Simulation summary

Task: estimate the PBE0-D3(BJ)//ωB97X-D3(BJ) result for the gas-phase addition WOF4 + SiH4 → W(SiH3)(OH)F4 (remark: not checked against measurements).
Answer: ΔH‡(298 K) relative to separated reactants on the singlet surface 191.1 kJ/mol

Q: What does HSE06 give for B on Si's site next to interstitial C in diamond cubic Si (Fd-3m) (charge 0, spin 1/2, about C2v symmetry, nucleus: Si with 4 Si at 2.34 to 2.36 Å, 6.57 Å from the atom with the most spin, mean of 4 alike) (remark: rough, as it's sensitive to the k-mesh; the isotropic part lacks core polarization)?
A: The eigenvalue of A(²⁹Si) closest to zero is -4.88 MHz, the ²⁹Si hyperfine parameter A2 (principal values ordered by magnitude) is -5.18 MHz and the largest-magnitude principal value of the ²⁹Si hyperfine tensor is -6.28 MHz.

Task: estimate the r2SCAN-D4//ωB97X-D3(BJ) result for the gas-phase dissociative ionization e⁻ + WOCl4(NHMe2) → WOCl4 + HNMe2⁺ + 2 e⁻ (remark: not checked against measurements).
Answer: 0 K thermochemical threshold energy 8.93 eV

Task: estimate the PBE0-D3(BJ)//ωB97X-D3(BJ) result for the gas-phase dissociation GaBr3(NHMe2) → GaBr3 + HNMe2 (remark: not checked against measurements).
Answer: 0 K bond dissociation energy 1.53 eV

Task: estimate the transition-state theory on rev-vdW-DF2//r2SCAN+rVV10 result for the reaction NH3 → NH2* + H* (dissociative adsorption) on pristine Ir(111) surface (cell cross-section 1.02 nm² parallel to the surface) (remark: r2SCAN+rVV10 missed its lab check on barriers).
Answer: log rate (base 10, s⁻¹ per free site) with the gas at 1 Torr as the initial state, at 300 °C 2.4, log rate (base 10, s⁻¹ per free site) with the gas at 1 Torr as the initial state, at 400 °C 2.5, log₁₀ of the first-order rate constant for reaction from the adsorbed state, in s⁻¹, at 100 °C -2.7, log₁₀ of the first-order rate constant for reaction from the adsorbed state, in s⁻¹, at 200 °C 0.6, log₁₀ of the first-order rate constant for reaction from the adsorbed state, in s⁻¹, at 300 °C 2.7 and log₁₀ of the first-order rate constant for reaction from the adsorbed state, in s⁻¹, at 400 °C 4.2

Task: estimate the B2GP-PLYP-D3(BJ)//ωB97X-D3(BJ) result for the gas-phase dissociative ionization e⁻ + Sn(CH2tBu)Cl3 → Sn(CH2tBu)Cl2 + Cl⁺ + 2 e⁻ (remark: not checked against measurements).
Answer: 0 K thermochemical threshold energy 16.58 eV

Task: estimate the HSE06 on r2SCAN geometries result for Si-site-doped SiGe (F-43m) with 8.7×10²⁰ Sb atoms per cm³ (3.7% of that sublattice) (long-range-ordered alloy, regularly spaced neutral dopants, constrained to the pristine r2SCAN cell, no SO coupling) (remark: not checked against measurements).
Answer: energy of the L valley above the CBM (undoped) 0.430 eV and shift of the L-point conduction band valley relative to EC after doping 0.017 eV

Q: What does PBEsol + non-self-consistent spin-orbit coupling on rescaled r2SCAN geometries give for an isolated 1.11 nm thick (0001) slab of molybdenum phosphide (P-6m2, No. 187) (thickness 7 atomic layers, two Mo-terminated surfaces, T = 300 K, I ∥ [11-20]) (remark: not checked against measurements)?
A: The ballistic conductance per unit width at E − EF = -0.2 eV is 11.6 G₀/nm, the ballistic conductance per unit width at E − EF = -0.1 eV is 11.3 G₀/nm, the ballistic conductance per unit width at E − EF = +0.1 eV is 8.98 G₀/nm and the ballistic conductance per unit width at E − EF = +0.2 eV is 9.20 G₀/nm.

Task: estimate the HSE06 + one-dimensional multiphonon theory result for a substitutional osmium impurity in carbon (Fd-3m, No. 227) (total magnetization (μB): 0 for q = 0, 1 for q = -1) (remark: such values missed their lab check badly, and real capture can be far faster).
Answer: direct NMP electron capture cross section, 300 K, charge state 0 1.3e-14 cm², direct NMP electron capture cross section, 150 K, charge state 0 2.3e-14 cm², direct NMP electron capture cross section, 450 K, charge state 0 8.9e-15 cm², nonradiative electron capture coefficient at 300 K, direct multiphonon emission, for a center initially in charge state 0 2.2e-07 cm³/s and local Arrhenius activation energy of the electron-capture cross-section σn at about 300 K, trap charge 0 before capture -0.02 eV

Q: What does harmonic transition-state theory on rev-vdW-DF2 give for CH3O(ads) → HCHO(ads) + H(ads) on the Cu(111) surface (remark: this method missed its lab check on barriers)?
A: The log10 kf(200 °C) in s⁻¹ is 1.7, the log10 kf(300 °C) in s⁻¹ is 3.8, the log10 kf(400 °C) in s⁻¹ is 5.2 and the log10 of the backward rate constant in site⁻¹ s⁻¹ at 300 °C and unit coverages is 10.9.

Q: What does PBEsol give for Ru lattice-matched in-plane to an Rh(111) substrate (remark: the same calculation in r2SCAN+rVV10 missed its lab check on wetting)?
A: The energy per atom to add ML 1, referenced to strain-free bulk metal (negative if wetting) is 0.33 eV, the formation energy per atom of monolayer 2 relative to the unstrained bulk metal is -0.11 eV, the formation energy per atom of monolayer 3 relative to the unstrained bulk metal is -0.03 eV, the formation energy of the first monolayer per unit area, from the bulk metal and the bare substrate is 0.85 J/m^2, the binding energy per atom of the first monolayer relative to free atoms (positive = bound) is 7.44 eV and the energy per atom for the first ML to go subsurface, under the outermost substrate layer is -0.34 eV.

Q: What does rev-vdW-DF2//r2SCAN+rVV10 give for the etch step (*N)SiF3 + HF(g) + HF(g) → *NH + HF(g) + SiF4(g) (HF breaking the last Si-N back bond, with a second HF as the proton's relay; once the site has reacted with 2 HF) on amorphous Si3N4 with F and NH surface densities of 4.3 and 4.3 nm⁻², respectively (surface Si with pre-reaction bonds to F of 1.57, 1.57 and 1.58 Å and to N of 1.68 Å, of which the 1.68 Å one breaks, lateral cell area 1.16 nm²) (remark: r2SCAN+rVV10 missed its lab check on barriers; a higher saddle may lie on the way; a lower adsorbed state, with the proton already passed, may exist; its edge-sharing tetrahedra may be unusually reactive; one patch of a glass that a learned potential made; one site of one small amorphous model; the reference surface relaxed to a lower form; the surface is metastable, as it has a lower form)?
A: The forward barrier from the adsorbed state is 0.98 eV.

Task: estimate the ωB97M-V/SMD//B3LYP-D4 result for neutral Si–N hydrolysis of Si(NH2)2(OH)-NH2 (Si3N4 cluster model) in water (pure water, 3 explicit water molecules added, via the associative pathway) (remark: this method missed its lab check; ωB97M-V's Si-N barriers are far below those from measured etch rates).
Answer: ΔG‡(25 °C, largest rise from reactants or any earlier minimum) 59.4 kJ/mol and common logarithm of the transition-state theory (TST) rate per bond per second in pure water at 25 °C 2.4

Q: What does ωB97X-D3(BJ) give for the gas-phase oxidative addition Pt(CH2CHCH2)2 + H2 → PtH2(CH2CHCH2)2?
A: The ΔS‡(298 K, 1 bar) relative to separated reactants on the singlet surface is -117.7 J/(mol K) and the ZPVE term in the enthalpy barrier for the singlet channel with respect to infinitely separated reactants is 9.6 kJ/mol.

Q: What does rev-vdW-DF2 give for the reaction CH2CH* → C2H2* + H* on Si-terminated CoSi2(111)?
A: The C-H separation at the saddle point for the dissociating bond is 1.59 angstrom, the absolute value of the transition-state imaginary frequency, frozen slab is 1300 cm-1, the net atomic Bader charges summed over the adsorbate in the transition state is -1.42 e and the ΔE_ZPE‡ for the forward reaction is -0.17 eV.

Task: estimate the B3LYP-D4/C-PCM result for the second transition state in the aqueous cleavage of the Ge-O bond of Ge(OH)3-OSiH3 (a cluster model of SiGe's oxide) by OH⁻ (3 further explicit waters, etchant at 1 mol/L, associative path; at this point: Ge-O breaks).
Answer: d(Ge–O) for the bond to the leaving group 2.559 angstrom and absolute value of the imaginary frequency 80 cm-1

Q: What does ωB97M-V/SMD//B3LYP-D4 give for the Ge–H bond-breaking reaction between HF and the Ge(GeH3)(OH)2–H cluster model of Ge in water (3 added explicit waters, c(etchant) = 1 mol/L, along the associative path) (remark: this method missed its lab check; ωB97M-V's barriers for Ge and SiGe are far above those from measured etch rates)?
A: The gas-phase electronic contribution to ΔG‡ at 25 °C is 28.5 kJ/mol, the ΔΔG‡_solv (continuum model, 25 °C) is 38.1 kJ/mol, the contribution of the zero-point energy change to the free energy of activation at 25 °C is 0.5 kJ/mol, the thermal correction to ΔH‡ at 25 °C (ZPE not included) is -1.0 kJ/mol and the entropic component of the activation free energy (−TΔS, 25 °C) is 53.3 kJ/mol.

Q: What does binary-encounter-Bethe (BEB) theory on Hartree-Fock orbitals with an ωB97M-V threshold give for gaseous NbF2 (name: niobium difluoride) (remark: not checked against measurements; Hartree-Fock's electronic state may differ from DFT's)?
A: The Maxwellian EII rate coefficient at kT_e = 2 eV is 3.1e-16 m³/s, the Maxwellian EII rate coefficient at kT_e = 3 eV is 1.8e-15 m³/s, the Maxwellian EII rate coefficient at kT_e = 5 eV is 9.3e-15 m³/s and the Maxwellian EII rate coefficient at kT_e = 10 eV is 4.3e-14 m³/s.

Q: What does PBEsol give for a single Au adatom on hydroxylated α-Al2O3(0001), with 15.3 bridging OH per nm² (unreacted with the surface) (remark: the same calculation in r2SCAN+rVV10 missed its lab check)?
A: The atomic binding energy to the surface, referenced to the atom in vacuum (positive if bound) is 0.85 eV.

Q: What does ωB97M-V/SMD//B3LYP-D4 give for the cleavage of the Si–N bond by aqueous OH⁻ in the Si(CH2SiH3)(OH)2-NHSiH3 cluster model of SiCN (3 added explicit waters, c(etchant) = 1 mol/L, along the associative path) (remark: this method missed its lab check; ωB97M-V's Si-N barriers are far below those from measured etch rates)?
A: The gas-phase electronic contribution to ΔG‡ at 25 °C is 53.5 kJ/mol, the ΔΔG‡_solv (continuum model, 25 °C) is 9.3 kJ/mol, the contribution of the zero-point energy change to the free energy of activation at 25 °C is -0.3 kJ/mol, the thermal correction to ΔH‡ at 25 °C (ZPE not included) is -8.0 kJ/mol and the entropic component of the activation free energy (−TΔS, 25 °C) is 18.8 kJ/mol.

Q: What does LAK on r2SCAN geometries give for H-doped In2O3 (Ia-3, 9.5×10²⁰ cm⁻³, 2.08% of O sites substituted) (periodic charge-neutral doping, pristine r2SCAN lattice constants, SOC not included) (remark: the same calculation in HSE06 missed its lab check)?
A: The calculated bandgap shift upon doping, measured between the host-like band edges is 0.223 eV.

Q: What does RPBE//r2SCAN+rVV10 give for the etch step *WCl3 + *Cl → WCl4(g) (the W is an adatom, and takes Cl from the terrace) on W(110) with 3.5 Cl/nm² on the terrace (simulation cell with a 1.13 nm² cross-section parallel to the surface) (remark: not checked against measurements; a higher saddle may lie on the way; the open-shell product is less sure)?
A: The overall barrier including desorption (largest rise from any state to a later one) is 3.91 eV.

Task: estimate the transition-state theory on optB88-vdW//r2SCAN+rVV10 result for the reaction O-H* + Ru(EtCp)2 → O-Ru(EtCp)* + EtCpH (Ru(EtCp)2 = bis(ethylcyclopentadienyl)ruthenium) at a full inhibitor layer of (dimethylamino)trimethylsilane (bound by SiMe3(NMe2) + H* → SiC3H9* + C2H7N; 2.5 per nm²), less one molecule per cell, on non-crystalline RuO2 skin on Ru(0001) carrying 3.8 OH groups per nm² (native oxide of ruthenium, modelled) (surface cell area 1.57 nm², p = 10 Pa) (remark: not checked against measurements; an unconfirmed saddle; its electronic state is in doubt; one patch of a glass that a learned potential made; with estimated vibrations).
Answer: log10 of the forward rate constant from the adsorbed state (s⁻¹) at 250 °C -9.0

Q: What does r2SCAN give for a random zinc-blende Zn0.667Mg0.333Se alloy?
A: The mean QTAIM (Bader) charge of Mg is 1.65 e, the mean QTAIM (Bader) charge of Zn is 0.84 e and the mean QTAIM (Bader) charge of Se is -1.11 e.